Simulation summary

- tetragonal ordered Hf1.5Ti0.5Rh (#99), -0.75% biaxial strain in the (001) plane: r²SCAN lattice constant a 3.173 Å, lattice constant c 10.52 Å, density 12.38 g/cm³, mean distance to the nearest neighbour 2.774 Å, shortest distance from Ti to its first shell of neighbours 2.706 Å, longest distance from Ti to its first shell of neighbours 3.530 Å
- orthorhombic Sn3PbSi2 (#44), +2.4% biaxial strain in the (100) plane: r²SCAN longest distance from Pb to its first shell of neighbours 2.891 Å, strain normal to the (100) plane -1.448 %
- tetragonal KCd2AlSe4 (#82), at 2 GPa: HSE computed smallest direct gap 2.179 eV
- tetragonal TiSi4C5 (#82), +2.4% biaxial strain in the (001) plane: MS0 volume 11.2 Å³ per atom
- hexagonal Ti2PtPdGa2 (#187): r²SCAN lowest optical phonon at the zone centre (negative if imaginary) 85.21 cm⁻¹
- trigonal SrSbAs (#156): r2SCAN+D3(BJ) energy of formation -0.70 eV per atom
- monoclinic Ga2AlB2Sb5 (#8): MS-PBEl volume 24.6 Å³ per atom
- orthorhombic SrAuAs (#63): r2SCAN+D3(BJ)-ATM volume 24.4 Å³ per atom
- CaEuPdPtGe6 (Amm2): PBEsol+U density of states within about 0.4 eV of the Fermi level 0.328 states/eV per atom, spin polarisation near the Fermi level 1.88 %, largest spin moment on one atom 6.718 μB
- trigonal ordered AlTlS0.5Se1.5 (#156), -1% biaxial strain in the (0001) plane: r²SCAN (remark: without LO-TO splitting) top optical phonon 400 cm⁻¹
- hexagonal Ti3CuN2 (#194), on the lattice of Ti3ZnN2: r²SCAN density of states within about 0.4 eV of the Fermi level 0.607 states/eV per atom
- orthorhombic ordered TiRh2Si0.5Ge0.5 (#65), -0.75% biaxial strain in the (001) plane: GGA-PBEsol (remark: without LO-TO splitting) top optical phonon 358 cm⁻¹
- triclinic Lu3CuO6 (#2), +1% uniaxial strain along [100]: HSE lowest optical phonon at the zone centre (negative if imaginary) 84.89 cm⁻¹
- CsCa4P2As (P4/mmm): mTASK mean electron mass 1.07 electron masses
- orthorhombic ordered ZrAgAl0.75Ga0.25 (#44): SevenNet-l3i5 (machine-learned potential) volume 18.6 Å³ per atom
- tetragonal LiMg2AlTe4 (#121), at 1.5 GPa: DD-RSH-CAM computed band gap 3.66 eV